Calculated properties

At the DFT-r2SCAN level, FeGeO (Amm2) shows an average Bader charge of Fe of 1.16 e, an average Bader charge of Ge of 0.08 e and an average Bader charge of O of -1.24 e.

At the DFT-r2SCAN level, AlMg3Ca2 (R-3m) shows an average Bader charge of Ca of 1.26 e and an average Bader charge of Al of -2.73 e.

According to DFT-r2SCAN, C15 Ni2La has an average Bader charge of La of 1.12 e and an average Bader charge of Ni of -0.56 e.

At the r²SCAN+rVV10 level, NpIn3Y2Te6 (C2/m) shows an average Bader charge of Y of 1.83 e, an average Bader charge of In of 0.56 e, an average Bader charge of Np of 1.62 e and an average Bader charge of Te of -1.16 e.

According to DFT-r2SCAN, Ru2NbHf (Pmma) has an average Bader charge of Hf of 1.58 e, an average Bader charge of Nb of 1.11 e and an average Bader charge of Ru of -1.35 e.

According to r²SCAN+rVV10, Sr3Ba3As2P4 (P-62m) has an average Bader charge of Ba of 1.31 e, an average Bader charge of Sr of 1.40 e, an average Bader charge of As of -1.34 e and an average Bader charge of P of -1.36 e.

According to r²SCAN+U, Ti8LiO16 (P1) has an average Bader charge of Li of 0.88 e, an average Bader charge of Ti of 2.36 e and an average Bader charge of O of -1.24 e.

At the DFT-r2SCAN level, Zn3Au2Pt2 (C2/m) shows an average Bader charge of Pt of -0.57 e, an average Bader charge of Au of -0.41 e and an average Bader charge of Zn of 0.66 e.

According to r²SCAN+rVV10, InBiS2 (P2_1/m) has an average Bader charge of Bi of 1.04 e, an average Bader charge of In of 0.80 e and an average Bader charge of S of -0.92 e.

According to DFT-r2SCAN, magnesium silicide (Pnma) has an average Bader charge of Mg of 1.55 e and an average Bader charge of Si of -3.10 e.

At the DFT-r2SCAN level, Hf4CN2 (C2/m) shows an average Bader charge of Hf of 1.55 e, an average Bader charge of C of -2.31 e and an average Bader charge of N of -1.94 e.

According to DFT-r2SCAN, Ag2ScY (Fm-3m) has an average Bader charge of Y of 1.63 e, an average Bader charge of Sc of 1.49 e and an average Bader charge of Ag of -1.56 e.

At the r²SCAN+rVV10 level, Ba3Bi6GeSe13 (P21/m) shows an average Bader charge of Ba of 1.45 e, an average Bader charge of Bi of 1.12 e, an average Bader charge of Ge of 0.79 e and an average Bader charge of Se of -0.91 e.

At the r²SCAN+rVV10 level, AuSbCl6 (P-1) shows an average Bader charge of Au of 0.49 e, an average Bader charge of Sb of 2.25 e and an average Bader charge of Cl of -0.46 e.

At the DFT-r2SCAN level, LaBS3 (Pna2_1) shows an average Bader charge of La of 1.98 e, an average Bader charge of B of 1.76 e and an average Bader charge of S of -1.25 e.

At the DFT-r2SCAN level, Mo2Sc3Ge4 (Pnma) shows an average Bader charge of Sc of 1.47 e, an average Bader charge of Mo of 0.18 e and an average Bader charge of Ge of -1.20 e.